Computed values

r²SCAN gives SrCa2In2N4 (space group C2/m) a magnetic moment of 0.00 μB/atom.

r2SCAN+U+rVV10 predicts that Mg2O(SO4) (space group Pnma) has a magnetic moment of 0.00 μB/atom.

r2SCAN+rVV10 predicts that N2S3Cl2 (space group P21) has a magnetic moment of 0.00 μB/atom.

r2SCAN+U predicts that InCr2Mo5O12 (space group No. 146) has a magnetic moment of 0.15 μB/atom.

r²SCAN predicts that BaFe2Al9 (space group No. 191) has a magnetic moment of 0.00 μB/atom.

r2SCAN+rVV10 predicts that Zn3CoTe5 (space group No. 6) (remark: the magnetic order is undecided) has a magnetic moment of 0.01 μB/atom.

r²SCAN predicts that Ru2O5 (space group No. 15) has a magnetic moment of 0.00 μB/atom.

r²SCAN predicts that Co2MnO5(OH) (space group No. 31) has a magnetic moment of 0.20 μB/atom.

r²SCAN gives Ta5Ni2C5 (space group I4/mmm) a magnetic moment of 0.00 μB/atom.

r²SCAN predicts that Mn4Ni3PdCu8 (space group No. 123) has a magnetic moment of 0.00 μB/atom.

GGA-PBEsol predicts that Mo2CrB2 (space group P4/mbm) has a magnetic moment of 0.00 μB/atom.

r²SCAN predicts that NdPO4 (space group No. 14) (remark: 4f moments left out) has a magnetic moment of 0.00 μB/atom.

r2SCAN+rVV10 gives Cr4SeS5 (space group No. 5) (remark: the magnetic order is undecided) a magnetic moment of 0.60 μB/atom.

r²SCAN predicts that SmAgUO5 (space group No. 12) (remark: 4f moments left out; the magnetic order is undecided) has a magnetic moment of 0.00 μB/atom.

r²SCAN predicts that SrAu4S3 (space group No. 2) has a magnetic moment of 0.00 μB/atom.

r2SCANh predicts that Y3Si5ON9 (space group No. 57) has a magnetic moment of 0.00 μB/atom.

r²SCAN predicts that VPd2Au (space group No. 139) has a magnetic moment of 0.00 μB/atom.

r2SCAN+U predicts that HfVO3 (space group No. 194) has a magnetic moment of 0.55 μB/atom.

r²SCAN gives V2O5 (space group P21/c) a magnetic moment of 0.00 μB/atom.

r2SCAN+rVV10 gives ZnAlPO (space group No. 15) a magnetic moment of 0.00 μB/atom.

HSE gives Ba2La4Al3Ti2WO18 (space group No. 147) a magnetic moment of 0.00 μB/atom.

r²SCAN predicts that Th2Pt2Cd (space group No. 127) has a magnetic moment of 0.00 μB/atom.

r2SCAN+rVV10 predicts that InGa3Sb4 (space group No. 217) has a magnetic moment of 0.00 μB/atom.

r2SCAN+rVV10 gives InNbF8 (space group P2/c) a magnetic moment of 0.00 μB/atom.